First-principles data

The reaction Hf* + 4 F* + 4 Al(CH3)3(g) → Hf(CH3)4(g) + 4 AlF(CH3)2(g) at the added Hf atom (originally bonded to 6 F) on HfF4(100) with one added HfF4 unit (1.52 nm² cell) was studied in rev-vdW-DF2//r²SCAN+rVV10 (remark: r2SCAN+rVV10 missed its lab check on which materials etch), where its total reaction energy per atom removed equals 2.59 eV.
The reaction Zr* + 4 F* + 2 HCOOH(g) → Zr vacancy + ZrF2(HCOO)2(g) + 2 HF(g) at a top Zr atom (originally bonded to already come out onto the surface, 6.4 Å from its site, and has 6 F) on fluorinated monoclinic ZrO2(-111), with 18.0 F per nm² (in a rebuilt form of the surface, 1.33 nm² cell) was studied in ωB97M-V//r²SCAN+rVV10 (remark: r2SCAN+rVV10 missed its lab check on which materials etch; the surface has many rebuilt forms, and lower ones may exist; the surface is metastable, as it has a lower form), where its total reaction energy per atom removed equals 2.87 eV.
The etch reaction ZnO(s) + 2 iPrOH(g) → Zn(OiPr)2(g) + H2O(g) of bulk ZnO in P63mc was studied in RPBE//r²SCAN+rVV10 (remark: only r2SCAN+rVV10 has a lab check's verdict), where its total reaction energy per atom removed equals 1.20 eV.
Within rev-vdW-DF2//r²SCAN+rVV10, the reaction Al* + 3 F* + SiCl4(g) → Al vacancy + AlF2Cl(g) + SiFCl3(g) at a top Al atom (originally bonded to 3 O and 3 F) on fluorinated α-Al2O3(0001) with 15.3 F/nm² (surface unit cell of 1.37 nm²) (remark: r2SCAN+rVV10 missed its lab check on which materials etch) is found to have a total reaction energy per atom removed of 3.76 eV.